Simulation summary

[HISS] C₄H₉NO₄Se (Pc), pressure: 1 GPa (remark: doubtful): effective mass of electrons = 2.24 m_0
[PET-MAD-S 1.6 (machine-learned potential)] TiNb3CN3 (P3m1): atomic volume = 11 Å³ per atom
[MACE-MPA-0 (machine-learned potential)] MgZnNa4Si2Se8 (Amm2), at 1 GPa: atomic volume = 27 Å³ per atom
[PET-MAD-S 1.6 (machine-learned potential)] Cu₂Ge₃Se₅ (R3̄m): atomic volume = 19 Å³ per atom
[SevenNet-l3i5 (machine-learned potential)] SrTaO₃ (I4/mcm), uniaxially strained by +1.5% along [110], zero transverse strain: elastic strain energy = 2.802 meV atom⁻¹, uniaxial normal stress (compression negative) = 4.400 GPa
[r2SCAN] CrGa (Fd3̄m): calculated density = 6.973 g/cm³, mean distance to the closest neighbouring atom = 2.660 angstrom, unit-cell edge length a = 6.144 angstrom, avg. NN distance at the Ga site (8 neighbors) = 2.660 angstrom
[r2SCAN] V₃B₂ (P4/mbm), +1.6% biaxial strain parallel to (001), zero out-of-plane strain (remark: doubtful: two programs disagree under PBEsol): power reflection coefficient at 589 nm = 53.32 %, k at 589 nm = 3.111, refractive index at 193 nm = 1.605, k at 193 nm = 2.529
[r2SCAN] NpCuAsO (P4/nmm) (remark: doubtful: it includes the strain energy of another functional's geometry): ΔH_f = -1.8 eV atom⁻¹
[LAK] PbCd₂SnSe₄ (Pmmm): DOS near E_F (about ±0.2 eV) = 0.131 states/eV per atom
[optB88-vdW] C10H4F3NO2S (P21/c), at 4 GPa (remark: doubtful): m_h* (harmonic average over directions) = 4.326 m_0
[PET-MAD-S 1.6 (machine-learned potential)] LaYSbBi (R3m): atomic volume = 33 Å³ per atom
[PBEsol] Mn2FeCo4Ni5 (Pmm2), +3% biaxial strain in the (001) plane: longest Ni bond length in the first coordination shell = 2.549 angstrom, ε_zz (z normal to the (001) plane) = -3.441 %
[r2SCAN] BaLaFeNbO6 (I-4): ΔH_f = -3.0 eV atom⁻¹
[PET-MAD-S 1.6 (machine-learned potential)] HfMoCN (R3m): ΔH_f = -0.9 eV atom⁻¹
[r2SCAN] BaCe₄Y₄ (I4/mmm): bulk modulus K = 30 GPa
[MACE-MPA-0 (machine-learned potential)] Cr₃Mo₃Ge₂ (R32): ΔH_f = -0.1 eV atom⁻¹
[HSE06] Mg₂RhAl (P6₃/mmc): calculated band-gap energy = 0.0 eV
[PET-OMat-S (machine-learned potential)] CsBiSSe (R3m) (remark: without LO-TO splitting): top zone-centre optical mode = 210 cm-1
[PBEsol] MgTi₃Ni₄ (R3̄m): ΔH_f = -0.4 eV atom⁻¹
[r2SCAN+rVV10] SnAs₄Se₇ (P3̄m1), [112̄0] axis strained uniaxially by +2.4%: calculated band-gap energy = 0.2 eV
[r2SCAN] Ti₃Ga (I4/mmm), biaxially strained by +1% in the (001) plane: calculated band-gap energy = 0.0 eV
[PBEsol] CdZnTe2 (R3m), -2% biaxial strain in the (0001) plane: unit-cell edge length a = 4.333 angstrom, length of lattice vector c = 22.12 angstrom, calculated density = 5.999 g/cm³, mean distance to the closest neighbouring atom = 2.654 angstrom, smallest first-neighbour distance of cadmium = 2.747 angstrom, longest Cd bond length in the first coordination shell = 2.779 angstrom
[PBEsol] H-type lanthanum disilicate (P1̄), [010] axis strained uniaxially by -1.6%: lowest ω_opt(Γ) (< 0 if imaginary) = 50.15 cm-1, direction-averaged optical dielectric constant = 3.785, orientationally averaged refractive index in the long-wavelength limit = 1.946 [measured: unstrained La2Si2O7 (phase not stated): refractive index = 1.762 (at 589 nm, greatest principal value)]
[SOGGA11] Zr₃Ga₄ (Immm): DOS near E_F (about ±0.2 eV) = 0.486 states/eV per atom